| compound | space group | case | functional | remark | result |
|---|---|---|---|---|---|
| Zn2Ga2Al3 | P-1 | - | DFT (PBEsol) | - | lattice parameter a 2.897 Å; lattice parameter b 6.340 Å; unit-cell edge length c 6.672 Å |
| Sc2Ir3Zn | No. 164 | - | r2SCAN meta-GGA | - | V/N 15 A^3/atom |
| HgP2 | Cm | - | r2SCAN meta-GGA | - | shortest interatomic distance 2.255 Å |
| IrSn2 | Fm-3m | Zr substituting for Ir, 1 in 8 | r2SCAN meta-GGA | - | density of electronic states g(E) within roughly 0.4 eV on either side of the Fermi level 0.414 states/eV per atom |
| GeSi5 | No. 9 | P_Si center (site 3 of 5), site fraction 1/60 | HSE06 hybrid DFT | doubtful: the cells may differ in a second way, such as a distortion that only some of them made, so their differences needn't come from the stated change | computed largest energy gap near the Fermi level 1.051 eV |
| modified-fluorite ruthenium dioxide | - | Y_Ru center, site fraction 1/8 | HSE06 hybrid DFT | - | ΔE_sub -5.1 eV |
| PtNi2 (001) | No. 141 | film thickness 22.0 Å | r2SCAN meta-GGA | - | total magnetic moment per atom 0.7 μB per atom |
| Pd2In3 | P-3m1 | Nb substituting for Pd, 5.56% Nb | DFT (PBEsol) | - | density of electronic states g(E) within roughly 0.4 eV on either side of the Fermi level 0.351 states/eV per atom |
| Zr3TiNb2N6 | No. 1 | - | BLYP | - | density of electronic states g(E) within roughly 0.4 eV on either side of the Fermi level 0.383 states/eV per atom |
| TaPd6Bi | No. 123 | neutral Va_Ta center, supercell size: 32 atoms | r2SCAN meta-GGA | - | mean radial shift ⟨Δr⟩ of the defect's first neighbours (negative if inward) 0.014 Å; displacement d_max of the most displaced host atom 0.124 Å |
| Sc2IrAl | No. 225 | Y_Sc center, site fraction 1/16 | r2SCAN meta-GGA | - | ΔE_sub 0.6 eV |
| Ba5Ga2Al3Sn | No. 187 | - | optB88-vdW | - | density of electronic states g(E) within roughly 0.4 eV on either side of the Fermi level 0.461 states/eV per atom |